Calculated properties

Within MVS, FeSn2 (No. 140) ([100]–[001] shear strain: +4.5%) is found to have an average DOS within approximately ±0.2 eV of the Fermi level of 0.529 states/eV per atom, a spin polarization ratio near the Fermi energy of -36.48 % and a largest single-site spin moment (m_max) of 2.301 μB. In experiments on unstrained FeSn2 (C16 (CuAl2 type), I4/mcm), the ordered moment is 1.64 μB (for Fe, 5 K).
Y2Pt6Al (No. 12) was studied in HSE, where its average DOS within approximately ±0.2 eV of the Fermi level equals 0.326 states/eV per atom.
Ag8Tl (No. 139) was studied in r²SCAN (remark: doubtful: the k-mesh, or the interpolation on it, may be too coarse), where its average DOS within approximately ±0.2 eV of the Fermi level equals 0.260 states/eV per atom.
CuSF (No. 12) was studied in DFT-LDA, where its average DOS within approximately ±0.2 eV of the Fermi level equals 0.411 states/eV per atom.